PBEsol + Boltzmann transport with a constant mean free path run on hexagonal SrNi2Ge in No. 194, DFT-r2SCAN optimised crystal structure (remark: the same calculation in r2SCAN missed its lab check; so anisotropic that a polycrystal's value can lie far from the mean) finished: apparent carrier conc. n_Hall at 295 K (from magnitude of avg. RH) = 11.1 ×10²² cm⁻³, μH(295 K) per nm of mean free path = 0.532 cm² V⁻¹ s⁻¹
HSE06 + Boltzmann transport with a constant mean free path run on hexagonal Lu3Ni7B2 in No. 194, DFT-r2SCAN optimised crystal structure (remark: the same calculation in r2SCAN missed its lab check) finished: apparent carrier conc. n_Hall at 295 K (from magnitude of avg. RH) = 1.74 ×10²² cm⁻³, μH(295 K) per nm of mean free path = 1.84 cm² V⁻¹ s⁻¹
r²SCAN + Boltzmann transport with a constant mean free path run on HfRhGe in P-62m, r2SCAN structure (remark: this method missed its lab check) finished: apparent carrier conc. n_Hall at 295 K (from magnitude of avg. RH) = 1.66 ×10²² cm⁻³, μH(295 K) per nm of mean free path = 1.97 cm² V⁻¹ s⁻¹
LAK + Boltzmann transport with a constant mean free path run on cubic AgAuCd2 in No. 225, DFT-r2SCAN optimised crystal structure (remark: the same calculation in r2SCAN missed its lab check; the lattice has imaginary phonons at 295 K in one or more functionals) finished: apparent carrier conc. n_Hall at 295 K (from magnitude of avg. RH) = 11.2 ×10²² cm⁻³, μH(295 K) per nm of mean free path = 0.572 cm² V⁻¹ s⁻¹
r²SCAN+SOC + Boltzmann transport with a constant mean free path run on hexagonal Y5Pt3 in No. 193, DFT-r2SCAN optimised crystal structure (remark: the same calculation in r2SCAN missed its lab check; the mean Hall coefficient's sign depends on the scattering that is assumed; so anisotropic that a polycrystal's value can lie far from the mean) finished: apparent carrier conc. n_Hall at 295 K (from magnitude of avg. RH) = 2.16 ×10²² cm⁻³, μH(295 K) per nm of mean free path = 1.15 cm² V⁻¹ s⁻¹
PBEsol + Boltzmann transport with a constant mean free path run on hexagonal La5Pb3As in No. 193, DFT-r2SCAN optimised crystal structure (remark: the same calculation in r2SCAN missed its lab check; its Fermi surface is small, so slight doping could change this greatly; the mean Hall coefficient's sign depends on the scattering that is assumed) finished: apparent carrier conc. n_Hall at 295 K (from magnitude of avg. RH) = 0.0805 ×10²² cm⁻³, μH(295 K) per nm of mean free path = 4.38 cm² V⁻¹ s⁻¹
r²SCAN + Boltzmann transport with a constant mean free path run on cubic Ni2VGa in No. 225, DFT-r2SCAN optimised crystal structure (remark: this method missed its lab check; the lattice has imaginary phonons at 295 K in one or more functionals) finished: apparent carrier conc. n_Hall at 295 K (from magnitude of avg. RH) = 2.42 ×10²² cm⁻³, μH(295 K) per nm of mean free path = 2.31 cm² V⁻¹ s⁻¹
r²SCAN + Boltzmann transport with a constant mean free path run on LuAlB4 in Cmmm, r2SCAN structure, axes c < a < b (remark: this method missed its lab check; the bands' parts of the mean Hall coefficient nearly cancel, so unequal scattering could change even its sign; so anisotropic that a polycrystal's value can lie far from the mean) finished: apparent carrier conc. n_Hall at 295 K (from magnitude of avg. RH) = 5.57 ×10²² cm⁻³, μH(295 K) per nm of mean free path = 0.514 cm² V⁻¹ s⁻¹
HSE06 + Boltzmann transport with a constant mean free path run on Ca2Pt2Cd in Immm, r2SCAN structure, axes a < b < c (remark: the same calculation in r2SCAN missed its lab check) finished: apparent carrier conc. n_Hall at 295 K (from magnitude of avg. RH) = 4.12 ×10²² cm⁻³, μH(295 K) per nm of mean free path = 1.04 cm² V⁻¹ s⁻¹
r²SCAN+SOC + Boltzmann transport with a constant mean free path run on orthorhombic CaNiGe2 in No. 63, crystal structure from r2SCAN, cell edges c, a, b in order of increasing length (remark: the same calculation in r2SCAN missed its lab check) finished: apparent carrier conc. n_Hall at 295 K (from magnitude of avg. RH) = 4.88 ×10²² cm⁻³, μH(295 K) per nm of mean free path = 0.936 cm² V⁻¹ s⁻¹
PBEsol + Boltzmann transport with a constant mean free path run on La5Pb3P in P63/mcm, r2SCAN structure (remark: the same calculation in r2SCAN missed its lab check; its Fermi surface is small, so slight doping could change this greatly; the mean Hall coefficient's sign depends on the scattering that is assumed) finished: apparent carrier conc. n_Hall at 295 K (from magnitude of avg. RH) = 0.0805 ×10²² cm⁻³, μH(295 K) per nm of mean free path = 4.93 cm² V⁻¹ s⁻¹
LAK + Boltzmann transport with a constant mean free path run on hexagonal HfRuSi in No. 189, DFT-r2SCAN optimised crystal structure (remark: the same calculation in r2SCAN missed its lab check; so anisotropic that a polycrystal's value can lie far from the mean) finished: apparent carrier conc. n_Hall at 295 K (from magnitude of avg. RH) = 1.22 ×10²² cm⁻³, μH(295 K) per nm of mean free path = 3.31 cm² V⁻¹ s⁻¹
LAK + Boltzmann transport with a constant mean free path run on orthorhombic CaPtIn in No. 62, r2SCAN cell and atomic positions, with c > a > b (remark: the same calculation in r2SCAN missed its lab check; so anisotropic that a polycrystal's value can lie far from the mean) finished: apparent carrier conc. n_Hall at 295 K (from magnitude of avg. RH) = 7.77 ×10²² cm⁻³, μH(295 K) per nm of mean free path = 0.475 cm² V⁻¹ s⁻¹
HSE06 + Boltzmann transport with a constant mean free path run on hexagonal KAu4In6 in No. 187, DFT-r2SCAN optimised crystal structure (remark: the same calculation in r2SCAN missed its lab check) finished: apparent carrier conc. n_Hall at 295 K (from magnitude of avg. RH) = 1.39 ×10²² cm⁻³, μH(295 K) per nm of mean free path = 2.55 cm² V⁻¹ s⁻¹
LAK + Boltzmann transport with a constant mean free path run on Zr2Al4C5 in R-3m, r2SCAN structure (remark: the same calculation in r2SCAN missed its lab check; so anisotropic that a polycrystal's value can lie far from the mean) finished: apparent carrier conc. n_Hall at 295 K (from magnitude of avg. RH) = 0.687 ×10²² cm⁻³, μH(295 K) per nm of mean free path = 2.08 cm² V⁻¹ s⁻¹
HSE06 + Boltzmann transport with a constant mean free path run on YPtSi in Pnma, r2SCAN structure, axes b < a < c (remark: the same calculation in r2SCAN missed its lab check; so anisotropic that a polycrystal's value can lie far from the mean) finished: apparent carrier conc. n_Hall at 295 K (from magnitude of avg. RH) = 2.61 ×10²² cm⁻³, μH(295 K) per nm of mean free path = 1.42 cm² V⁻¹ s⁻¹